1. ZnIn2SnO6 (Ibca, No. 73): r2SCAN+rVV10 mass density 6.90 g/cm3, energy above the convex hull of competing phases 27 meV/atom, crystal binding energy relative to isolated atoms 4.60 eV per atom
2. ScSi (Pmmn): r2SCAN meta-GGA mass density 3.21 g/cm3, energy above the convex hull of competing phases 106 meV/atom, crystal binding energy relative to isolated atoms 5.11 eV per atom, density of states at the Fermi level 0.57 per eV per atom; vs measured: ScSi (CrB type, Cmcm): density = 3.36 g/cm³
3. ZnSnSe2 (P3m1, No. 156): r2SCAN+rVV10 mass density 5.71 g/cm3, energy above the convex hull of competing phases 36 meV/atom, crystal binding energy relative to isolated atoms 3.26 eV per atom, density of states at the Fermi level 0.04 per eV per atom
4. KFeSe2 (Cmc2_1, No. 36): r2SCAN meta-GGA mass density 2.92 g/cm3, energy above the convex hull of competing phases 135 meV/atom, crystal binding energy relative to isolated atoms 3.44 eV per atom
5. MgAl2SbAsSe4 (P3m1, No. 156): vdW-DF3-opt2 mass density 4.35 g/cm3, energy above the convex hull of competing phases 122 meV/atom
6. BiAlRuTe5 (C2/m, No. 12): r2SCAN+rVV10 mass density 6.83 g/cm3, energy above the convex hull of competing phases 88 meV/atom, crystal binding energy relative to isolated atoms 3.50 eV per atom
7. Ti2Se (P4/nmm, No. 129): r2SCAN meta-GGA mass density 5.08 g/cm3, energy above the convex hull of competing phases 73 meV/atom, crystal binding energy relative to isolated atoms 4.82 eV per atom, density of states at the Fermi level 0.61 per eV per atom
8. CuGa2RhS5 (Cm, No. 8): r2SCAN+rVV10 mass density 4.54 g/cm3, energy above the convex hull of competing phases 6 meV/atom, crystal binding energy relative to isolated atoms 4.21 eV per atom